r²SCAN run on A15 Nb3Sn [Pm-3n], (110) surface finished: surface energy γ = 2.11 J/m2
r²SCAN run on Cr3Si4 [I4/mmm], dilute Mg solute finished: Mg solution energy E_sol = 1.30 eV, enthalpy of solution of Mg at saturation = 1.44 eV, Mg solute misfit volume ΔV = 4.7 Å³
r²SCAN run on Li3TaO4 [P2/c] finished: formation energy per atom = -2.71 eV atom⁻¹
r²SCAN run on orthorhombic V3C2 [Cmcm, #63], sulfur interstitial (S_i) finished: net cell magnetic moment change ΔM for one added S atom = 0.00 μB
r²SCAN run on rhombohedral Zr3O [R-3c, #167], aluminum interstitial (Al_i) finished: interstitial aluminum binding energy = -2.82 eV, insertion voltage for a single Al atom = -0.94 V, ΔV on adding one Al atom = 20.4 Å³, net cell magnetic moment change ΔM for one added Al atom = 0.00 μB
r²SCAN run on triclinic Ba8Sr7Bi8In8ZrO48(10-1) slab [P1, #1] (remark: may be polar) finished: surface energy γ = 0.97 J/m2
r2SCAN+U run on trigonal CdMnTeO6 [P312, #149] (remark: the magnetic order is undecided) finished: magnetization M = 0.33 μB per atom
r2SCAN, of the electrons alone, at long wavelengths run on tetragonal Ca3BN3 [P4/mmm, #123] finished: refractive index = 2.211, birefringence = 0.364